At the r2SCAN+rVV10 level, tetrakis(dimethylamido)hafnium adsorbed on a full inhibitor layer of ethanol (bound by EtOH + OH* → C2H5O* + H2O; 4.7 per nm²), less one molecule per cell, on a-Ta2O5 with a surface OH coverage of 4.7 per nm² (1.27 nm² supercell) (remark: one patch of a glass that a learned potential made; the slab has a lower form) shows a shortest distance from the molecule's Hf to an inhibitor's O of 2.20 Å, a nearest-neighbour distance from the molecule's N to surface Ta of 2.18 Å, a height of the precursor's Hf relative to the undisturbed layer's topmost non-H atom of 0.6 Å and a net Bader charge on the adsorbed molecule of 0.15 e.
According to r2SCAN+rVV10, HfCl4 adsorbed on a full inhibitor layer of methanesulfonic acid (bound by MeSO3H → CH3SO3* + ½ H2; 5.4 per nm²) on clean Cu(111) (1.48 nm² supercell) (remark: the reference layer relaxed to a lower form) has a shortest distance from the molecule's Hf to an inhibitor's O of 2.21 Å, a height of the precursor's Hf relative to the undisturbed layer's topmost non-H atom of 2.2 Å and a net Bader charge on the adsorbed molecule of -0.07 e.
According to r2SCAN+rVV10, HfCl4 adsorbed on a full inhibitor layer of acetic acid (bound by AcOH + OH* → C2H3O2* + H2O; 5.7 per nm²), less one molecule per cell, on wurtzite CoO(0001) with 5.7 bridging OH per nm² (a model of cobalt's native oxide) (1.40 nm² cell) has a shortest distance from the molecule's Hf to an inhibitor's O of 2.42 Å, a nearest-neighbour distance from the molecule's Cl to surface Co of 2.29 Å, a nearest-neighbour distance from the molecule's Hf to surface O of 2.07 Å, a height of the precursor's Hf relative to the undisturbed layer's topmost non-H atom of -0.5 Å and a net Bader charge on the adsorbed molecule of -0.07 e.
At the r2SCAN+rVV10 level, HfI4 adsorbed on a full inhibitor layer of butylphosphonic acid (bound by BuPO3H2 + OH* → PC4H10O3* + H2O; 3.4 per nm²) on a-SiO2 with a surface OH coverage of 4.1 per nm² (1.45 nm² supercell) (remark: one patch of a glass that a learned potential made; the slab has a lower form) shows a shortest distance from the molecule's Hf to an inhibitor's O of 1.99 Å, a height of the precursor's Hf relative to the undisturbed layer's topmost non-H atom of -3.3 Å and a net Bader charge on the adsorbed molecule of 0.08 e.